HSE06 on r2SCAN+rVV10 geometries predicts that scandium replacing aluminum paired with a vacancy of nitrogen at the 180-degree domain wall on (10-10) in wurtzite AlN (zigzag IDB* with a defect of charge +1 per 93 Å² of wall, located at (0.333, 0.667, 0) and (0.333, 0.667, -0.5) in non-polar parent coordinates) (remark: not checked against measurements; uncorrected for its images' field, which can attract the wall) has a binding energy to the wall (positive if they attract) of 0.260 eV and a size of its energy difference between the two domains of 0.204 eV.
HSE06 on r2SCAN+rVV10 geometries gives a vacancy of O at the 180° domain wall on (10-10) in wurtzite ZnO (the zigzag inversion boundary IDB*, charge 0, one defect per 101 Å² of wall) (remark: not checked against measurements) a binding energy to the wall (positive if they attract) of 0.074 eV and a size of its energy difference between the two domains of 0.000 eV.